Calculated properties

Crystal; Symmetry; System; Method; Remark; Result
gas-phase abstraction Sc(N(CH3)2)3 + H → Sc(CH3NCH2)(N(CH3)2)2 + H2; -; -; ωB97X-D3(BJ); -; "Hirshfeld charge on the Sc in the first product 0.60 e; H-H distance (new bond in the second product) 0.76 Å; H-H Mayer bond order (new bond in the second product) 1.00"
Co at the Σ5 (001) twist grain boundary in fcc Ir; -; substituting for Ir, 1.35 solute atoms per nm²; r2SCAN; the functionals differ on the solute's moment; magnetic moment of the Co solute 1.90 μB
m-zirconium dioxide; -; F–F defect pair (F_{O}–F_{i}), charge +1, spin 1/2, on the O site with 3 Zr at a mean 2.09 Å, about C1 symmetry, nucleus: Zr with 7 O at 2.06 to 2.32 Å and 1 F at 2.18 Å, 2.24 Å from the atom with the most spin; HSE06; -; "quadrupole coupling eQVzz/h of ⁹¹Zr -26.8 MHz; field-gradient asymmetry η 0.80; net spin on the atom (in its Voronoi cell) -0.005 electrons; net s spin on the atom (in its PAW sphere) -0.001 electrons; net d spin on the atom (in its PAW sphere) -0.005 electrons"
V_O–H pair near the amorphous HfO2/1L MoS2 heterointerface; -; 1.1 Å into the amorphous HfO2 from interface 1; HSE06+D3(BJ); one site in one model; "net spin moment (charge state +1) 0.00 μB; length of the H atom's shortest bond, to Hf (charge state +1) 2.000 Å; intrinsic atomic orbital (IAO) charge of the H atom (charge state +1) -0.33 e"
O interstitial near the amorphous HfO2/amorphous InGaZn4O7 interface; -; 0.1 Å into the amorphous InGaZn4O7 from interface 2, bonded to 2 O at charge +2, bonded to 1 Ga + 1 Hf + 1 Zn at charge -2; HSE06; "one site in one model; a metastable level; the glass itself may hold the carrier; not converged with the cell's size; this method missed its lab check"; transition level above valence band of amorphous InGaZn4O7 (+1/-2) 1.75 eV
aluminum (111) (clean starting surface, added hydrogen coverage 14.5 nm⁻²); -; recoil ejection of AlH from the surface, kick along the outward normal to the group AlH as a whole, which has 3 Al-H bonds to the surface and whose Al lies 1.58 Å below the highest atom, 0.83 nm² cell at 0 K, one trajectory after a recoil of 4.146 eV, the departing fragment being the kicked atoms with any ligands that hung on them, less any that have broken away; r²SCAN molecular dynamics; -; "force pulling the departing fragment back (at 9.99 fs) 2.26 eV/Å; force pulling the departing fragment back (at 22.38 fs) 2.87 eV/Å; force pulling the departing fragment back (at 36.94 fs) -0.57 eV/Å; force pulling the departing fragment back (at 52.04 fs) 0.14 eV/Å; force pulling the departing fragment back (at 69.55 fs) 2.02 eV/Å; force pulling the departing fragment back (at 92.38 fs) -0.06 eV/Å"
the reaction Rh(CH2CHCH2)(CO)2* → Rh(CH2CCH2)(CO)2* + H* on Si-terminated MnP-type RhSi(011) (axes b < a < c) precovered with 12.6 H per nm²; -; 1.58 nm² cell; r²SCAN+rVV10//rev-vdW-DF2; "the same calculation in rev-vdW-DF2 missed its lab check on clean surfaces' barriers; the layer rearranges into a higher form than its reference, and a lower one may exist; the barrier may be too low, as DFT didn't follow the whole path"; "activation barrier from the adsorbed reactant 2.13 eV; energy of the transition state relative to the gas-phase reactant 0.29 eV; energy of the transition state less that on the clean surface, both relative to the gas 1.48 eV"
rutile stannic oxide; P4_2/mnm; Hg-for-Sn substitution, charge +1, spin 1/2, about C2h symmetry, nucleus: Hg with 6 O at 2.04 to 2.21 Å, part of the defect, 2.21 Å from the atom with the most spin; HSE06; -; "net spin on the atom (in its Voronoi cell) 0.159 electrons; net s spin on the atom (in its PAW sphere) -0.017 electrons; net p spin on the atom (in its PAW sphere) -0.022 electrons; net d spin on the atom (in its PAW sphere) 0.185 electrons"
alpha-Al2O3; R-3c; interstitial Ni, charge -1, spin 1/2, about C1 symmetry, nucleus: O with 4 Al at 1.79 to 2.15 Å, 2.72 Å from the atom with the most spin; HSE06; this charge is never the stable one; net p spin on the atom (in its PAW sphere) 0.015 electrons
amorphous oxide of In and Ga in the atomic ratio 2:1; -; O atom (bonded to 3 In and 1 Ga at 1.87 to 2.26 Å), defect-free, quenched sample 6; HSE06 on r²SCAN geometries; "such values missed their lab check; a learned potential made the glass"; quadrupole coupling C_Q of ¹⁷O 1.77 MHz
gas-phase oxidative addition Ir(hfac)(CO) + SiH2Cl2 → IrH(SiHCl2)(hfac)(CO), hfac = 1,1,1,5,5,5-hexafluoropentane-2,4-dionate; -; hfac: hexafluoroacetylacetonate; ωB97X-D3(BJ); -; "Hirshfeld charge on the Ir in the first reactant 0.16 e; Si-H distance (reacting bond in the second reactant) 1.47 Å; Si-H Mayer bond order (reacting bond in the second reactant) 0.94; Hirshfeld charge on the Si in the second reactant 0.35 e"
aqueous oxidation of the Si-P bond of SiH2(OH)-PH2 (a cluster model of phosphorus-doped silicon) by H2O2 with NH3; -; 3 further explicit waters, etchant at 1 mol/L, its parts already together, multistep oxidation; ωB97M-V/C-PCM//B3LYP-D4; this method missed its lab check; "Gibbs energy of the reactant complex relative to the separated reactants (25 °C) 20.5 kJ/mol; Gibbs energy of the first transition state relative to the separated reactants (Si-O forms, 25 °C) 52.7 kJ/mol; Gibbs energy of the intermediate relative to the separated reactants (adduct, 25 °C) 31.5 kJ/mol; Gibbs energy of the second transition state relative to the separated reactants (P-O forms, Si-P breaks, O-O breaks and H transfer, 25 °C) 56.4 kJ/mol; Gibbs energy of the product complex relative to the separated reactants (25 °C) -368.2 kJ/mol"
chlorine interstitial (Cl_i) in a-In-Ga-Zn-O with In:Ga:Zn = 4:1:1; -; mean over sites; HSE06 (relaxed in HSE06); "a learned potential made the glass; not checked against measurements; a lower hop is often missed; one hop doesn't show how mobile it is"; lowest single-hop barrier (charge -1, Cl moves to another place) 1.65 eV
In-Ga-Zn oxide (amorphous, 3:2:1 metal atomic ratio); -; "O atom (bonded to 2 In and 2 Ga; to 1 In and 2 Ga without the defect; 2.71 Å from the defect) at interstitial H (charge -1; as H on metal; nearest metals In at 1.8 Å, In at 1.9 Å, Ga at 2.9 Å, Ga at 3.0 Å and Ga at 3.1 Å)"; r2SCAN; "not checked against measurements; a learned potential made the glass; usually not the lowest form at this charge; includes a lasting rearrangement of the glass; without the cell's charged background, about 0.2 eV higher per unit of positive charge; with the core hole its sign may differ"; "initial-state O 1s binding-energy shift (relative to its element's mean in the defect-free film) -0.20 eV; initial-state O 1s binding-energy shift (relative to the same atom without the defect) 0.33 eV"
polar orthorhombic (Pca21) Hf0.5Zr0.5O2 with N on 3.12% of the anion sites and compensating vacancies on 1.56% of the O sites; -; (111) film at +2% biaxial strain, one quasi-random Hf16Zr16O61N2 cell; r²SCAN+rVV10; -; "volume per cation site 34.41 Å³; mean polar displacement of the anions from their fluorite sites 0.254 Å; mean in-plane stress (positive if tensile) 6.9 GPa"
3C-silicon carbide; F-43m; Fe-for-Si substitution, 3C polytype, charge -1, spin 5/2, about Td symmetry, nucleus: Si with 4 C at 1.85 to 1.89 Å, 3.08 Å from the atom with the most spin, mean of 12 alike; DD-PBE0 on HSE06 geometries; -; net spin on the atom (in its Voronoi cell) 0.023 electrons
HfO2(-111) (monoclinic, hydroxylated, terminal OH 2.3/nm², bridging OH 2.3/nm²); -; band of the antisymmetric C-H stretch of CH3 bonded to In (4 modes per cell) at the reacting site after the step O-H* + InMe3 → O-InMe2* + CH4, 1.3 nm² cell; PBEsol; "not checked against measurements; another conformer than in r2SCAN+rVV10; noisy force constants; the product may have lower forms; rough, from few k-points"; infrared intensity (per cell, summed over both in-plane directions) 18 km/mol
hexagonal La2O3; P-3m1; S migration by the vacancy mechanism, path: the lowest for long-range travel within one plane, on O's site, paired with a vacancy of O, charge +2; r2SCAN; not checked against measurements; "migration barrier 1.63 eV; migration volume (positive if pressure raises the barrier) 7.7 Å³; slope of the migration barrier with tensile biaxial strain in the (001) plane -8 meV/%; slope of the migration barrier with tensile strain under uniaxial stress along [100] (minimum over orientations) -55 meV/%; slope of the migration barrier with tensile strain under uniaxial stress along [100] (maximum over orientations) 39 meV/%"
the reaction N2H4* → 2 NH2* on Ru(0001) precovered with 11.8 F per nm²; -; 1.02 nm² cell; optB88-vdW//rev-vdW-DF2; not checked against measurements; reaction energy (each species adsorbed separately) 0.39 eV
hexagonal gallium(III) nitride; -; Ca–F defect pair (Ca_{Ga}–F_{N}), charge -1, atom: F with 2 Ga at 1.88 to 2.11 Å and 1 Ca at 2.14 Å, part of the defect; PBEsol ΔSCF on r²SCAN geometries; such values missed their lab check, which had only other elements; core-level F 1s binding-energy shift (relative to F on N's site at charge +2) -2.22 eV
silicon carbodiimide nitride (Si2CN4); Aea2; S-for-N substitution, on the 8b site with 1 C neighbours at a mean 1.21 Å; DD-RSH-CAM; -; "distance from the S atom to its nearest neighbour, C (charge -2) 1.80 Å; displacement of the S atom from the lattice site (charge -2) 0.38 Å; distance from the S atom to its nearest neighbour, C (charge -3) 1.80 Å; displacement of the S atom from the lattice site (charge -3) 0.38 Å"
CuCl (110) surface; -; ligand transfer Cl* + HBr → Br* + HCl, which hands Br to a top Cu atom (originally bonded to 3 Cl), 1.60 nm² cell; rev-vdW-DF2//r²SCAN+rVV10; "not checked against measurements; the whole slab distorted, so it may not be the real surface"; "adsorption energy before reaction (negative if bound) -0.29 eV; reaction energy (from the separated reactants to the separated products) -0.24 eV; reaction energy (from the separated reactants to the adsorbed products, before desorption) -0.51 eV; desorption energy of the gaseous product 0.27 eV"
gaseous BBr3(NHMe2); -; name: tribromo(dimethylamine)boron; G0W0@ωB97X-D3(BJ)//ωB97X-D3(BJ); -; "binding energy of occupied level 1 (counted from the highest, with levels of like energy grouped) 9.5 eV; binding energy of occupied level 2 (counted from the highest, with levels of like energy grouped) 9.9 eV; binding energy of occupied level 3 (counted from the highest, with levels of like energy grouped) 10.6 eV; binding energy of occupied level 4 (counted from the highest, with levels of like energy grouped) 10.7 eV; binding energy of occupied level 5 (counted from the highest, with levels of like energy grouped) 12.6 eV; binding energy of occupied level 6 (counted from the highest, with levels of like energy grouped) 13.6 eV"
In-Ga-Zn oxide (amorphous, 5:1:6 metal atomic ratio); -; "O atom (bonded to 1 In and 3 Zn; 3.11 Å from the defect) at an O vacancy (charge +2; the missing O was bonded to 2 In and 2 Zn; nearest metals In at 2.2 Å, Zn at 2.5 Å, Zn at 2.5 Å, Zn at 2.9 Å and Zn at 3.2 Å)"; HSE06 on r²SCAN geometries; "such values missed their lab check; a learned potential made the glass; includes a lasting rearrangement of the glass; the sign means little, as η is near 1"; quadrupole coupling C_Q of ¹⁷O -1.91 MHz